Ru3Zn2Si2 in I4/mmm by DFT-r2SCAN -> bulk elastic modulus 200 GPa
La4NiAg (111) surface in #216, alternate slab termination, spin-restricted by DFT-r2SCAN -> surface energy σ 0.88 J/m2